Simulation summary

Q: What does r2SCAN molecular dynamics give for one impact of a neutral 14.3 eV Xe atom on clean (111) surface of platinum (polar angle of incidence 45°, impact parameters of 1.63 Å and 1.95 Å with respect to two first-layer Pt atoms, surface temperature 0 K, depth counted downward from the top host atom) (remark: one trajectory, not a mean)?
A: The depth of the projectile (at 89.2 fs) is -1.69 Å, the depth of the projectile (at 96.3 fs) is -1.57 Å, the depth of the projectile (at 128.4 fs) is -1.61 Å, the depth of the projectile (at 171.5 fs) is -2.52 Å, the depth of the projectile (at 213.3 fs) is -3.52 Å and the depth of the projectile (at 255.2 fs) is -4.51 Å.

Task: estimate the r2SCAN molecular dynamics result for one impact of a neutral 15 eV Ar atom on rearranged form of amorphous SiO2 with F (incident along the normal, aimed at a point 0.1 Å from the middle of the widest gap between the top atoms, on a line that passes 1.84 Å from F 0.5 Å below the top and 1.56 Å from O 1.2 Å below the top, slab at 0 K, depths below the host's highest atom, negative above it) (remark: one trajectory, not a mean; a learned potential made the glass).
Answer: depth of the projectile (at 53 fs) 1.50 Å, depth of the projectile (at 63 fs) 2.01 Å, depth of the projectile (at 72.7 fs) 2.36 Å, depth of the projectile (at 133.5 fs) 2.05 Å, depth of the projectile (at 234.5 fs) 1.30 Å and depth of the projectile (at 354.5 fs) 0.30 Å

Task: estimate the r2SCAN molecular dynamics result for one impact of a neutral 35 eV Ar atom on clean (0001) surface of ruthenium (incidence: normal, aim offset: 0.1 Å from center of widest top-layer gap, impact parameters: 1.46 Å (Ru, top) and 1.58 Å (Ru, top), slab: 0 K, depth origin: highest host atom (negative = above)) (remark: one trajectory, not a mean).
Answer: depth of the projectile (at 1 fs) -3.87 Å, depth of the projectile (at 6 fs) -3.22 Å, depth of the projectile (at 11 fs) -2.57 Å, depth of the projectile (at 16.1 fs) -1.92 Å, depth of the projectile (at 21.3 fs) -1.28 Å and depth of the projectile (at 27.5 fs) -0.65 Å

Task: estimate the r2SCAN molecular dynamics result for one impact of a neutral 8 eV He atom on bare W(100) (incident along the normal, on a line that passes 1.27 Å from W at the top and 1.01 Å from W 1.5 Å below the top, slab at 0 K, depths below the host's highest atom, negative above it) (remark: one trajectory, not a mean).
Answer: depth of the projectile (at 0.7 fs) -3.27 Å, depth of the projectile (at 4 fs) -2.62 Å, depth of the projectile (at 7.4 fs) -1.97 Å, depth of the projectile (at 10.8 fs) -1.32 Å, depth of the projectile (at 14.7 fs) -0.69 Å and depth of the projectile (at 15.6 fs) -0.57 Å

Task: estimate the r2SCAN molecular dynamics result for one impact of a neutral 35 eV Ar atom on bare Cu(111) (incident along the normal, aimed at a point 0.1 Å from the highest Cu atom, on a line that passes 0.10 Å from Cu at the top and 1.36 Å from Cu 2.1 Å below the top, slab at 0 K, depths below the host's highest atom, negative above it) (remark: one trajectory, not a mean).
Answer: depth of the projectile (at 38.2 fs) -1.49 Å, depth of the projectile (at 54.9 fs) -2.16 Å, depth of the projectile (at 69.2 fs) -2.77 Å, depth of the projectile (at 83.9 fs) -3.39 Å and depth of the projectile (at 98.6 fs) -4.01 Å

Q: What does r2SCAN molecular dynamics give for one impact of a neutral 25 eV He atom on H-Si(100)(2×1) with one Si-H bond on each dimer atom (incident along the normal, on a line that passes 1.92 Å from Si 1.2 Å below the top and 0.14 Å from Si 2.5 Å below the top, slab at 0 K, depths below the host's highest atom, negative above it) (remark: the pseudopotentials make the closest collision's repulsion too low; one trajectory, not a mean)?
A: The depth of the projectile (at 12.1 fs) is 1.56 Å, the depth of the projectile (at 13.1 fs) is 1.69 Å, the depth of the projectile (at 18.8 fs) is 0.74 Å, the depth of the projectile (at 23.6 fs) is -0.40 Å, the depth of the projectile (at 30.8 fs) is -2.10 Å and the depth of the projectile (at 35.6 fs) is -3.24 Å.

Task: estimate the r2SCAN molecular dynamics result for one impact of a neutral 5 eV Ar atom on graphite(0001) surface (polar angle of incidence 45°, impact parameters of 1.47 Å and 0.92 Å with respect to two first-layer C atoms, surface temperature 0 K, depth counted downward from the top host atom) (remark: one trajectory, not a mean).
Answer: depth of the projectile (at 80.6 fs) -2.21 Å, depth of the projectile (at 98.8 fs) -2.51 Å, depth of the projectile (at 117 fs) -2.85 Å, depth of the projectile (at 135.2 fs) -3.20 Å and depth of the projectile (at 153.3 fs) -3.55 Å

Q: What does r2SCAN molecular dynamics give for one impact of a neutral 25 eV Ar atom on fluorinated m-HfO2(-111) slab with F coverage of 18.3 nm⁻² (incident along the normal, aimed at a point 0.1 Å from the middle of the widest gap between the top atoms, on a line that passes 1.73 Å from F 1.0 Å above the top and 1.85 Å from F 0.3 Å above the top, slab at 0 K, depths below the host's highest atom, negative above it) (remark: one trajectory, not a mean)?
A: The depth of the projectile (at 39 fs) is -1.18 Å, the depth of the projectile (at 48.8 fs) is -1.67 Å, the depth of the projectile (at 59.2 fs) is -2.26 Å, the depth of the projectile (at 69.4 fs) is -2.87 Å, the depth of the projectile (at 79.7 fs) is -3.49 Å and the depth of the projectile (at 90 fs) is -4.10 Å.